Simulation summary

Compound	Space group	measured	Method	Modulus of rigidity [GPa]	Young's modulus E [GPa]
Co3LaSiB	No. 191	-	r²SCAN	68.8	182
FeNiP (iron nickel phosphide)	No. 189	-	r²SCAN	78	202
CuAsF7	No. 74	-	r²SCAN+U	13	32
TiGeSi	Cmcm	-	r²SCAN	93	223
Al2IrO6	P42/mnm	-	r²SCAN	129	329
Sn3Se3S	No. 11	-	r²SCAN	7	19
YAl3N4 (yttrium aluminum nitride)	No. 31	-	r²SCAN	80.3	209
δ′-SrSiO3	P21/c	-	r²SCAN	45	115
GdBiO3 (gadolinium bismuth oxide)	No. 62	-	r²SCAN	52	135
Hf3Fe2Si3 (hafnium iron silicide)	No. 63	-	r²SCAN	101	250
CsPO3	P21/c	-	r²SCAN	11	30
LuMn2Si2 (lutetium manganese silicide)	No. 139	-	r²SCAN	88	216
RbSm2Ag3Se5 (rubidium samarium silver selenide)	No. 63	-	r²SCAN+rVV10	22	56
Sr3Si2As4	No. 15	-	r²SCAN+rVV10	33	81
Ni7PdSi8	P-1	-	r²SCAN	84	219
scheelite-type MoCaO4	-	shear modulus 40 GPa (tetragonal, single crystal, 298 K, Hill average of single-crystal constants, adiabatic, ultrasonic pulse), Young's modulus 103 GPa	r²SCAN+rVV10	42.6	110
Na2GeS3	No. 14	-	r²SCAN+rVV10	13	33
Sb(SH)S	Pnma	-	r²SCAN+rVV10	11	28
CrVO3 (chromium vanadium oxide)	No. 148	-	r²SCAN+U	109	281
NaAl(PO4)F	C2/c	-	r²SCAN	76	188
FeRh2Cd intermetallic	No. 123	-	r²SCAN	78	205
Zr5Sn3 intermetallic	No. 193	-	PBEsol	59	150
Ti3Zn2Al2 intermetallic	No. 65	-	PBEsol	73	183
Li4AgF5 (lithium silver fluoride)	No. 166	-	r²SCAN	23	62
pyrite-type OsS2	Pa-3	-	r²SCAN	152	366
Sr3Al2O6	I4/mmm	-	r²SCAN	76	191
TiCoSi (titanium cobalt silicide)	No. 62	-	r²SCAN	106	267
fluorite-type NiSi2	-	-	r²SCAN	58	156
CaV4O9 (calcium vanadium oxide)	No. 85	-	r²SCAN+U+rVV10	48	117
BaAlO4B	No. 174	-	r²SCAN+rVV10	44	119
SrIr2Ge2 (strontium iridium germanide)	No. 139	-	r²SCAN	73	177
Li2MgSnS4 (lithium magnesium tin sulfide)	No. 82	-	r²SCAN	17	45